Computed values

wurtzite GaN, P-on-N substitution next to a Ga interstitial, charge +3, Cs symmetry, local vibrational mode: the 2nd highest of 3, in a phonon gap | r²SCAN | KE(defect P)/KE(mode) 0.67 | squared amplitude of the normalized mass-weighted eigenvector on a Ga atom 2.25 Å from the defect P 0.08 | kinetic energy distribution (KED) fraction for one nitrogen atom in the vicinity of the defect 0.06 | squared amplitude of the normalized mass-weighted eigenvector on a Ga atom 2.42 Å from the defect P 0.03 | squared amplitude of the normalised mass-weighted eigenvector on a Ga atom 2.28 Å from the defect P, larger of 2 such values 0.03 | lower of the kinetic energy distribution (KED) fractions for the 2 gallium atoms 2.28 Å from the defect's phosphorus 0.02